* gas-phase reaction Ge(NEtMe)2 → GeH(NEtMe) + MeN=CHMe: PBE0-D3(BJ) (remark: not checked against measurements) ΔH(298 K) of reaction 127.8 kJ mol⁻¹, reaction entropy at 298 K and 1 bar 189 J/(mol K)
* gas-phase reaction Si(CH3)2(N(CH3)2)2 + SiF(OSiH3)3 → SiF(CH3)2(N(CH3)2) + Si(OSiH3)3(N(CH3)2), second reactant: a molecular model of a fluoride; surface modeled: silica: r²SCAN-D4//ωB97X-D3(BJ) (remark: not checked against measurements) molar reaction enthalpy Δ_rH at T = 298 K -16.2 kJ mol⁻¹